crystal; symmetry; system; theory; workfunction [eV]; lab value
Pd6Si; Cmcm; (113) slab; r²SCAN; 4.90; -
TiVFe6; P4/mmm; (111) slab; r²SCAN; 4.17; -
Sc5Ge2Te2; Cmce; (100) surface; GGA-PBEsol; 3.77; -
Ta6Mo; C2/m; (401) surface; r²SCAN; 4.80; -
D022 VNi3; -; (112) slab, NM calculation; r²SCAN; 5.07; -
Zr2Fe2Ni5; C2/m; (20-1) slab; r²SCAN; 3.97; -
Pr2Ga2I; P63/mmc; (0001) slab; r2SCAN+rVV10; 3.40; -
Cu5Au4Al; P-1; (201) surface; r²SCAN; 4.93; -
Pr3SnTe2; C2/c; (131) slab; r2SCAN+rVV10; 3.32; -
Ta2Nb2C3; C2/m; (001) surface; r²SCAN; 3.43; -
Pr4As3Se; Cmmm; (201) slab; r²SCAN; 3.20; -
AlB2-type titanium diboride; -; (10-12) slab; r²SCAN; 4.06; TiB2 (P6/mmm): work function = 3.95 eV (Richardson constant 35 A/cm2/K2, thermionic emission)
CaPtAl; Pnma; (112) slab; r²SCAN; 3.41; -
La12Ni6Zn; Im-3; (110) slab, NM calculation; r²SCAN; 2.72; -
CoBe2; Cmcm; (041) slab, NM calculation; r²SCAN; 4.04; -
ScFe3Si2; P6/mmm; (20-21) slab; r²SCAN; 4.04; -
ordered ScMg0.75Zn0.25; P4/mmm; (104) slab; r²SCAN; 3.79; -
Ba2Bi3; Immm; (121) surface; r2SCAN+rVV10; 3.25; -
MnPt5; Cmmm; (010) slab; r²SCAN; 5.49; -
Nb5Ge3C; P63/mcm; (21-32) surface; r²SCAN; 4.16; -
SrY2O2; I4/mmm; (103) slab; r2SCAN+rVV10; 2.82; -
Ti4MnBi2; I4/mcm; (110) surface; r2SCAN+rVV10; 4.82; -
Sc3ZnO; Pm-3m; (111) slab; r²SCAN; 4.14; -
Ca2AgSi3; Fmmm; (110) slab; r²SCAN; 3.53; -
cubic Laves phase TiCr2; -; (331) slab, NM calculation; r²SCAN; 3.79; -
CuSnON; Pmc21; (110) slab; r²SCAN; 5.40; -
hexagonal rhodium monoboride; -; (11-23) slab; r²SCAN; 4.96; -
Sr3Nb2O7; I4/mmm; (110) surface; r²SCAN; 2.55; -
Nb4CrSi3; I4/mcm; (111) surface, no spin; GGA-PBEsol; 4.27; -
CrTi3Te6; R-3; (0001) slab; r²SCAN; 4.13; -
Pm2Ag; P4/mmm; (103) slab; r²SCAN; 3.18; -
NaIn2Ga; P4/mmm; (112) surface; GGA-PBEsol; 3.27; -